DFT results

r2SCAN predicts that TaVRu in I4mm has an electric field gradient V_zz at Ta of 5.78 ×10²¹ V/m², a Ta-site field-gradient asymmetry parameter of 0.00, a Ta NQCC (absolute value) of 443 MHz, a highest NQR transition frequency for Ta of 94.9 MHz, an electric field gradient V_zz at V of 0.44 ×10²¹ V/m² and a V-site field-gradient asymmetry parameter of 0.00.
r2SCAN+rVV10 predicts that Na2SrThCl8 in P2/m has an n-type DOS effective mass of 19 m_0, an effective density of states at the conduction band edge at 300 K of 2.1e+21 cm⁻³, an E_CB2 − E_CB1 of 0.04 eV, a hole mass of 4.6 m_0, a valence band DOS mass of 7.8 m_0 and an effective valence band density of states (300 K) of 5.5e+20 cm⁻³.
r2SCAN+rVV10 predicts that Sr2PbSe3 in Immm has a V/N of 30.0 A^3/atom.
r2SCAN shifted to the HSE06 gap + SOC predicts that Cs2ThW3O12 in R-3m has a direct absorption edge (α = 1 μm⁻¹) of 3.92 eV, a computed absorption edge offset above E_g of 0.73 eV, a direct absorption edge (α = 10 μm⁻¹) of 4.44 eV, a direct absorption coefficient at 589 nm of 0.00 per μm and a theoretical maximum power conversion efficiency of a 0.5 μm thick solar cell from direct absorption of 0.3 %.